First-principles data

[transition-state theory on ωB97M-V//r2SCAN+rVV10 with a CCSD(T) cluster correction] amorphous SiO2 with a surface OH concentration of 4.1 × 10¹⁴ cm⁻², etch step (*O)3Si(OH) + HF(g) + HF(g) → (*O)2SiF(OH) + *OH + HF(g) (HF breaking the Si-O back bond, with a second HF as the proton's relay), four-coordinate silicon site, initial bond distances to oxygen 1.60, 1.63, 1.64 and 1.64 Å, 1.45 nm² cell (remark: r2SCAN+rVV10 missed its lab check on barriers; one patch of a glass that a learned potential made; one site of one small amorphous model; the surface is metastable, as it has a lower form): log10 of the rate constant of crossing the barrier in s⁻¹ (from the adsorbed state, 25 °C) = -11.6, log10 of the rate constant of crossing the barrier in s⁻¹ (from the adsorbed state, 250 °C) = -1.5, log10 of the rate constant of crossing the barrier in s⁻¹ (from the adsorbed state, 600 °C) = 3.9